When F on O's site in alpha-Al2O3 [R-3c] is calculated with DFT-HSE06 (remark: shallow levels aren't counted), the maximum stable charge is 1 e and the lowest stable q is -1 e.